r²SCAN predicts that Sc5Al3 in P63/mcm has a calculated density of 2.89 g/cm3, an E_hull (compound itself excluded from the hull) of 66 meV per atom, a cohesion energy of 4.20 eV/atom and a DOS(EF) of 1.23 per eV per atom.
r2SCAN+rVV10 gives the (11-20) surface plane of NiIrGa3 in P3m1 (no spin) a WF of 4.91 eV.